Computed values

We ran r2SCAN on Li2HgSiSe4 in C2 and found that its ΔE vs. I-42m order is 0.700 meV atom⁻¹.